DFT results

Q: What does LAK on r2SCAN geometries give for an O atom (bonded to 1 In and 3 Zn; 3.79 Å from the defect) at an O vacancy (charge 0; the missing O was bonded to 1 In and 2 Zn; nearest metals In at 1.8 Å, Zn at 1.8 Å, Zn at 2.2 Å, Zn at 2.8 Å and In at 3.4 Å) in amorphous In-Ga-Zn oxide (In:Ga:Zn = 1:1:2) (remark: such values missed their lab check; a learned potential made the glass)?
A: The nuclear quadrupole coupling constant C_Q of ¹⁷O is -2.85 MHz.

Q: What does HSE06 on r2SCAN geometries give for an O atom (bonded to 1 In and 2 Zn; 2.76 Å from the defect) at interstitial H (charge +1; as a hydroxyl; nearest metals Ga at 2.3 Å, Zn at 2.5 Å, In at 2.6 Å, In at 2.9 Å and Ga at 2.9 Å) in amorphous In-Ga-Zn oxide (In:Ga:Zn = 1:3:6) (remark: such values missed their lab check; a learned potential made the glass)?
A: The nuclear quadrupole coupling constant C_Q of ¹⁷O is 5.76 MHz.

Task: estimate the r2SCAN result for an O atom (bonded to 2 In, 1 Ga and 1 Zn at 1.87 to 2.34 Å) in amorphous In-Ga-Zn oxide (In:Ga:Zn = 3:1:2) (defect-free, quenched sample 6) (remark: such values missed their lab check; a learned potential made the glass; the sign means little, as η is near 1).
Answer: nuclear quadrupole coupling constant C_Q of ¹⁷O 2.30 MHz and ηQ 0.92

Q: What does r2SCAN give for an O atom (bonded to 1 Ga and 2 Zn; 3.31 Å from the defect) at an O vacancy (charge +2; the missing O was bonded to 1 In and 2 Zn; nearest metals Zn at 2.2 Å, In at 2.4 Å, Zn at 3.0 Å, Ga at 3.1 Å and Ga at 3.2 Å) in low-density non-crystalline InGaZnO4 (mass density 5.24 g/cm³) (remark: such values missed their lab check; a learned potential made the glass)?
A: The nuclear quadrupole coupling constant C_Q of ¹⁷O is 5.58 MHz and the ηQ is 0.10.

Task: estimate the HSE06 on r2SCAN geometries result for an O atom (bonded to 2 Ga and 1 Zn; 2.63 Å from the defect) at an O vacancy holding one H (charge -1; as H on metal; the missing O was bonded to 1 In, 1 Ga and 1 Zn; nearest metals Zn at 1.5 Å, Ga at 1.6 Å, In at 2.4 Å, Ga at 3.1 Å and Zn at 3.3 Å) in amorphous phase of In-Ga-Zn-O with 1:3:2 cation stoichiometry (remark: such values missed their lab check; a learned potential made the glass; the structure isn't a minimum in HSE06; metals trap two of the electrons, and in HSE06 such forms are almost never as stable as charge +1).
Answer: nuclear quadrupole coupling constant C_Q of ¹⁷O 4.22 MHz

Task: estimate the r2SCAN with semicore states result for an O atom (bonded to 2 Ga and 1 Zn at 1.83 to 2.02 Å) in amorphous Ga-Zn-O with Ga:Zn = 2:1 (quenched sample no. 1, free of defects) (remark: such values missed their lab check; a learned potential made the glass).
Answer: nuclear quadrupole coupling constant C_Q of ¹⁷O 6.17 MHz

Q: What does HSE06 on r2SCAN geometries give for an O atom (bonded to 3 Ga; 3.57 Å from the defect) at interstitial H (charge -1; as H on metal; nearest metals In at 1.8 Å, In at 1.9 Å, Ga at 2.8 Å, Ga at 3.0 Å and Ga at 3.7 Å) in amorphous In-Ga-O with In:Ga = 3:1 (remark: such values missed their lab check; a learned potential made the glass; usually not the lowest form at this charge)?
A: The nuclear quadrupole coupling constant C_Q of ¹⁷O is 3.80 MHz.

Task: estimate the r2SCAN result for an O atom (bonded to 1 In, 1 Ga and 1 Zn; 2.91 Å from the defect) at an O vacancy holding one H (charge -1; as H on metal; the missing O was bonded to 1 Ga and 2 Zn; nearest metals Zn at 1.6 Å, Ga at 1.6 Å, Zn at 2.2 Å, Zn at 2.6 Å and In at 3.3 Å) in amorphous phase of In-Ga-Zn-O with 2:1:1 cation stoichiometry (remark: such values missed their lab check; a learned potential made the glass; the structure isn't a minimum in HSE06; it may ionize in a larger cell; metals trap two of the electrons, and in HSE06 such forms are almost never as stable as charge +1).
Answer: nuclear quadrupole coupling constant C_Q of ¹⁷O 4.34 MHz and ηQ 0.59

Task: estimate the r2SCAN result for an O atom (bonded to 4 In; 3.09 Å from the defect) at an O vacancy holding one H (charge -1; as H on metal; the missing O was bonded to 3 In; nearest metals In at 1.8 Å, In at 1.9 Å, In at 2.2 Å, In at 3.5 Å and In at 3.5 Å) in amorphous In2O3 (remark: such values missed their lab check; a learned potential made the glass; it may ionize in a larger cell; metals trap two of the electrons, and in HSE06 such forms are almost never as stable as charge +1).
Answer: nuclear quadrupole coupling constant C_Q of ¹⁷O -2.13 MHz and ηQ 0.32

Task: estimate the LAK on r2SCAN geometries result for an O atom (bonded to 3 In and 1 Ga; 3.58 Å from the defect) at an O vacancy (charge 0; the missing O was bonded to 4 In; nearest metals In at 1.6 Å, In at 2.0 Å, In at 2.2 Å, In at 2.6 Å and Ga at 3.7 Å) in amorphous phase of In-Ga-Zn-O with 4:1:1 cation stoichiometry (remark: such values missed their lab check; a learned potential made the glass; it may ionize in a larger cell).
Answer: nuclear quadrupole coupling constant C_Q of ¹⁷O 2.69 MHz

Task: estimate the HSE06 on r2SCAN geometries result for an O atom (bonded to 2 In and 2 Zn; 3.78 Å from the defect) at an O vacancy (charge 0; the missing O was bonded to 1 Ga and 2 Zn; nearest metals Ga at 1.6 Å, Zn at 1.7 Å, Zn at 1.7 Å, Zn at 3.0 Å and Zn at 3.2 Å) in amorphous In-Ga-Zn oxide (In:Ga:Zn = 5:1:3) (remark: such values missed their lab check; a learned potential made the glass).
Answer: nuclear quadrupole coupling constant C_Q of ¹⁷O 1.09 MHz

Q: What does LAK on r2SCAN geometries give for an O atom (bonded to 3 Ga; 2.41 Å from the defect) at interstitial H (charge -1; as H on metal; nearest metals Ga at 1.6 Å, Ga at 2.3 Å, Ga at 2.6 Å, Ga at 2.7 Å and Ga at 3.1 Å) in amorphous Ga2O3 (remark: such values missed their lab check; a learned potential made the glass; usually not the lowest form at this charge; includes a lasting rearrangement of the glass)?
A: The nuclear quadrupole coupling constant C_Q of ¹⁷O is 6.11 MHz.

Q: What does LAK on r2SCAN geometries give for an O atom (bonded to 2 In and 1 Ga; to 2 In and 2 Ga without the defect; 3.37 Å from the defect) at interstitial H (charge +1; as a hydroxyl; nearest metals Ga at 2.4 Å, Zn at 2.5 Å, Ga at 3.1 Å, In at 3.2 Å and Zn at 3.7 Å) in amorphous In-Ga-Zn oxide (In:Ga:Zn = 3:2:1) (remark: such values missed their lab check; a learned potential made the glass)?
A: The nuclear quadrupole coupling constant C_Q of ¹⁷O is 3.17 MHz.

Task: estimate the r2SCAN result for an O atom (bonded to 3 In and 1 Zn at 1.91 to 2.21 Å) in amorphous In-Zn oxide (In:Zn = 2:1) (defect-free, quenched sample 2) (remark: such values missed their lab check; a learned potential made the glass).
Answer: nuclear quadrupole coupling constant C_Q of ¹⁷O 3.32 MHz and ηQ 0.55

Q: What does HSE06 on r2SCAN geometries give for an O atom (bonded to 2 In and 2 Zn; 3.13 Å from the defect) at interstitial H (charge -1; as a hydroxyl; nearest metals Zn at 2.5 Å, Zn at 2.5 Å, Zn at 2.6 Å, In at 2.6 Å and In at 2.6 Å) in amorphous In-Zn-O with In:Zn = 1:1 (remark: such values missed their lab check; a learned potential made the glass; metals trap two of the electrons, and in HSE06 such forms are almost never as stable as charge +1)?
A: The nuclear quadrupole coupling constant C_Q of ¹⁷O is -2.81 MHz.

Q: What does HSE06 on r2SCAN geometries give for an O atom (bonded to 2 In, 1 Ga and 1 Zn at 1.86 to 2.49 Å) in amorphous phase of In-Ga-Zn-O with 2:1:2 cation stoichiometry (quenched sample no. 3, free of defects) (remark: such values missed their lab check; a learned potential made the glass)?
A: The nuclear quadrupole coupling constant C_Q of ¹⁷O is 3.16 MHz.

Task: estimate the LAK on r2SCAN geometries result for an O atom (bonded to 1 Ga and 2 Zn; 1.52 Å from the defect) at interstitial H (charge +1; as a hydroxyl; nearest metals Ga at 2.4 Å, Ga at 2.5 Å, Ga at 2.5 Å, Zn at 2.6 Å and Zn at 2.7 Å) in amorphous Ga-Zn oxide (Ga:Zn = 1:1) (remark: such values missed their lab check; a learned potential made the glass).
Answer: nuclear quadrupole coupling constant C_Q of ¹⁷O 3.29 MHz

Task: estimate the r2SCAN with semicore states result for an O atom (bonded to 3 In and 1 Zn at 2.07 to 2.15 Å) in amorphous In-Ga-Zn oxide (In:Ga:Zn = 3:1:1) (defect-free, quenched sample 4) (remark: such values missed their lab check; a learned potential made the glass).
Answer: nuclear quadrupole coupling constant C_Q of ¹⁷O 2.86 MHz

Task: estimate the LAK on r2SCAN geometries result for an O atom (bonded to 2 In and 1 Ga; 3.07 Å from the defect) at interstitial H (charge -1; as H on metal; nearest metals In at 1.8 Å, In at 1.9 Å, Ga at 2.7 Å, Ga at 3.2 Å and In at 3.4 Å) in amorphous phase of In-Ga-Zn-O with 2:2:1 cation stoichiometry (remark: such values missed their lab check; a learned potential made the glass; usually not the lowest form at this charge).
Answer: nuclear quadrupole coupling constant C_Q of ¹⁷O 4.93 MHz

Task: estimate the r2SCAN result for an O atom (bonded to 1 Ga and 2 Zn; 3.43 Å from the defect) at an O vacancy holding two H (charge +2; as one H on metal and a hydroxyl; the missing O was bonded to 1 Ga and 3 Zn; nearest metals Ga at 1.9 Å, Zn at 1.9 Å, Zn at 2.1 Å, Zn at 2.8 Å and Zn at 3.3 Å) in amorphous Ga-Zn-O with Ga:Zn = 1:2 (remark: such values missed their lab check; a learned potential made the glass; the sign means little, as η is near 1).
Answer: nuclear quadrupole coupling constant C_Q of ¹⁷O -4.33 MHz and ηQ 0.92

Task: estimate the HSE06 on r2SCAN geometries result for an O atom (bonded to 3 In and 2 Zn; 2.63 Å from the defect) at interstitial H (charge -1; as H on metal; nearest metals Zn at 1.6 Å, Zn at 1.7 Å, In at 2.9 Å, In at 3.1 Å and Zn at 3.3 Å) in amorphous phase of In-Ga-Zn-O with 2:1:3 cation stoichiometry (remark: such values missed their lab check; a learned potential made the glass; usually not the lowest form at this charge).
Answer: nuclear quadrupole coupling constant C_Q of ¹⁷O -1.07 MHz

Task: estimate the r2SCAN with semicore states result for an O atom (bonded to 3 In at 2.01 to 2.09 Å) in amorphous In-Ga-Zn oxide (In:Ga:Zn = 2:3:1) (defect-free, quenched sample 1) (remark: such values missed their lab check; a learned potential made the glass).
Answer: nuclear quadrupole coupling constant C_Q of ¹⁷O 5.56 MHz

Task: estimate the r2SCAN with semicore states result for an O atom (bonded to 3 In and 1 Zn at 2.02 to 2.19 Å) in amorphous phase of In-Ga-Zn-O with 1:2:1 cation stoichiometry (quenched sample no. 4, free of defects) (remark: such values missed their lab check; a learned potential made the glass).
Answer: nuclear quadrupole coupling constant C_Q of ¹⁷O -2.11 MHz

Q: What does r2SCAN give for an O atom (of a hydroxyl; neighbours Zn at 1.89 Å (which has 4 O), Zn at 1.93 Å (4 O); H at 0.977 Å; 0.98 Å from the defect) at interstitial H (charge +1; as a hydroxyl; nearest metals Zn at 2.4 Å, Zn at 2.5 Å, Zn at 2.6 Å, In at 2.8 Å and In at 3.6 Å) in amorphous phase of In-Ga-Zn-O with 4:2:3 cation stoichiometry (remark: such values missed their lab check; a learned potential made the glass; includes a lasting rearrangement of the glass; the sign means little, as η is near 1)?
A: The nuclear quadrupole coupling constant C_Q of ¹⁷O is -5.72 MHz and the ηQ is 0.99.

Q: What does r2SCAN give for an O atom (bonded to 3 In at 2.00 to 2.13 Å) in amorphous In-Ga-O with In:Ga = 1:1 (quenched sample no. 4, free of defects) (remark: such values missed their lab check; a learned potential made the glass)?
A: The nuclear quadrupole coupling constant C_Q of ¹⁷O is 4.16 MHz and the ηQ is 0.35.

Q: What does HSE06 on r2SCAN geometries give for an O atom (bonded to 1 In and 3 Zn; 3.11 Å from the defect) at interstitial H (charge -1; as a hydroxyl; nearest metals Zn at 2.3 Å, In at 2.6 Å, In at 2.8 Å, Zn at 2.9 Å and In at 2.9 Å) in amorphous phase of In-Ga-Zn-O with 5:1:6 cation stoichiometry (remark: such values missed their lab check; a learned potential made the glass; it may ionize in a larger cell; metals trap two of the electrons, and in HSE06 such forms are almost never as stable as charge +1)?
A: The nuclear quadrupole coupling constant C_Q of ¹⁷O is -3.34 MHz.